formula & system & theory & remark & reaction energy E$_{rxn}$, non-interacting separate adsorbates [eV] \\
\hline
reaction Rh(acac)2* + H* → Rh(acac)* + Hacac* on Si-terminated MnP-type RhSi(011) (axes b < a < c) & Hacac: acetylacetone (enol), acac: acetylacetonate & rev-vdW-DF2 & this method puts whole depositions too far uphill & -0.39 \\
the reaction SiClCH3* → CH3* + SiCl* on Cu(111) & - & rev-vdW-DF2 & not checked against measurements & 0.83 \\
O-transfer step from adsorbed MoO$_2$F to the Mo(111) surface, MoO$_2$F* → MoOF* + O* & - & optB88-vdW//rev-vdW-DF2 & this method puts whole depositions too far uphill & 0.44 \\
H-transfer step from adsorbed CH$_3$CH(CH$_3$)OH to the Ni(111) surface, CH$_3$CH(CH$_3$)OH* → CH$_3$CH(CH$_3$)O* + H* & - & r2SCAN+rVV10//rev-vdW-DF2 & not checked against measurements & -0.93 \\
dissociation step *Al(C$_2$H$_5$)F$_2$ → *AlF$_2$ + *C$_2$H$_5$ on the (110) facet of IrAl terminated by both Al and Ir & - & RPBE//rev-vdW-DF2 & this method puts whole depositions too far uphill & -0.09 \\
the reaction AlH(Cp)* → Al(Cp)* + H* on Al-terminated θ-CuAl2(001) & - & RPBE//rev-vdW-DF2 & this method puts whole depositions too far uphill & 0.19 \\
the reaction Al(N(CH3)2)F2* → AlF2* + N(CH3)2* on Al/Ni-terminated NiAl(110) & - & optB88-vdW//rev-vdW-DF2 & this method puts whole depositions too far uphill & 0.87 \\
the reaction SiHOC(CH3)(CHC(CH3)(O))* → acac* + SiH* on Ir(211) & acac: acetylacetonate & r2SCAN+rVV10//rev-vdW-DF2 & not checked against measurements & -0.69 \\